Calculated properties

Within r2SCAN on HSE06 geometries, a vacancy–germanium defect pair (V_Si–Ge_Si) in diamond cubic elemental silicon (charge -1, spin 3/2, about C3v symmetry, nucleus: Si with 3 Si at 2.36 to 2.37 Å, with the most spin, mean of 3 alike) (remark: the ground state is unsure) is found to have a net spin on the atom (in its Voronoi cell) of 0.447 electrons.

A vacancy–vacancy defect pair (V_Si–V_C) in 4H-carborundum (P63mc) (4H polytype, charge 0, spin 1, on the hexagonal site of Si and the quasi-cubic site of C, about Cs symmetry, nucleus: Si with 4 C at 1.83 to 1.91 Å, 1.83 Å from the atom with the most spin, mean of 2 alike, the 3rd highest in isotropic coupling's size of 3 such) was studied in PBEsol on HSE06 geometries (remark: the ground state is unsure), where its net spin on the atom (in its Voronoi cell) equals 0.016 electrons.

Within DD-PBE0 on HSE06 geometries, an antimony atom occupying a silicon lattice site (Sb_Si) in β-trisilicon tetranitride (charge 0, spin 1/2, about Cs symmetry, nucleus: Si with 4 N at 1.71 to 1.74 Å, 5.89 Å from the atom with the most spin, mean of 2 alike) (remark: this charge is never the stable one) is found to have a net spin on the atom (in its Voronoi cell) of 0.003 electrons.

A gold atom occupying a hafnium lattice site (Au_Hf) in baddeleyite-type hafnium dioxide (charge -2, spin 1/2, about C1 symmetry, nucleus: Hf with 7 O at 1.99 to 2.27 Å, 3.66 Å from the atom with the most spin) was studied in r2SCAN on HSE06 geometries, where its net spin on the atom (in its Voronoi cell) equals 0.007 electrons.